DFT (PBEsol) run on trigonal KLiSO4, substitutional Cd impurity at the Li site (CdLi), 1-in-6 replacement finished: net magnetic moment of the simulation cell (spin only) = 1 μ_B, maximum local spin moment = 0.191 μ_B